According to rVV10, CuSnO2 (P4mm, tetragonal) (remark: doubtful) has an electronic DOS g(E_F) of 0.388 states/eV per atom and an average Fermi velocity of 3.584 10⁵ m/s. According to DFT-PBE, the (11-20) surface plane of Si2CGe (R3m, rhombohedral) (5.2-Å-thick slab) has an electronic DOS g(E_F) of 0.364 states/eV per atom. According to DFT-PBE, Ag2Ru (Fm-3m, cubic) has an electronic DOS g(E_F) of 0.421 states/eV per atom, an average Fermi velocity of 2.646 10⁵ m/s, a spin polarisation of the electronic states near the Fermi level of -44.82 % and a largest local magnetic moment (spin contribution) of 1.682 μ_B. According to PW91, the (100) surface of MnP-type NiSi (Pnma) (12.7 Å film) has an electronic DOS g(E_F) of 0.424 states/eV per atom. At the DFT (LDA) level, CdSiS3 (P3m1, trigonal) shows an electronic DOS g(E_F) of 0.306 states/eV per atom. At the DFT (r2SCAN) level, a (111) film of In (≈9-Å-thick layer) (remark: doubtful) shows an electronic DOS g(E_F) of 0.321 states/eV per atom. At the DFT-PBE level, Fe2CoMn (P4/mmm) shows an electronic DOS g(E_F) of 1.010 states/eV per atom, an average Fermi velocity of 2.146 10⁵ m/s, a spin polarisation of the electronic states near the Fermi level of 8.92 % and a largest local magnetic moment (spin contribution) of 2.307 μ_B. According to DFT (LDA), the (010) surface plane of ordered Cs0.2K0.8 (C2/m, monoclinic) (14.7-Å-thick slab) (remark: doubtful) has an electronic DOS g(E_F) of 0.790 states/eV per atom. At the DFT-PBE level, a (110) film of TlAgTiMg (roughly 10 Å in thickness, outermost Tl sites occupied by In) (remark: doubtful) shows an electronic DOS g(E_F) of 0.783 states/eV per atom. At the DFT-PBE level, a (001) film of TaSi2 (about 8 Å thick, with Ge for the outermost Si) shows an electronic DOS g(E_F) of 0.591 states/eV per atom. According to DFT (r2SCAN), the (110) surface plane of δ-TiN (4.5-Å-thick slab) has an electronic DOS g(E_F) of 0.484 states/eV per atom. At the vdW-DF2 level, Sn3SiGeC3 (P3m1, trigonal) shows an electronic DOS g(E_F) of 0.198 states/eV per atom. At the r2SCAN+rVV10+SOC level, the (100) surface plane of Al2GaRu2Pt (Cmmm, orthorhombic) (8.5-Å-thick slab) shows an electronic DOS g(E_F) of 0.484 states/eV per atom. According to DFT (LDA), GaTlTeS (R3m, rhombohedral) has an electronic DOS g(E_F) of 0.247 states/eV per atom. At the DFT (LDA) level, the (11-20) surface of TiCrSe2 (P-3m1) (5.4 Å film) shows an electronic DOS g(E_F) of 0.538 states/eV per atom, a spin polarisation of the electronic states near the Fermi level of 33.43 % and a largest local magnetic moment (spin contribution) of 3.549 μ_B. At the DFT-PBE level, a sheet of SbGaSe2Te (R3m, rhombohedral) (3 monolayers) shows an electronic DOS g(E_F) of 0.142 states/eV per atom.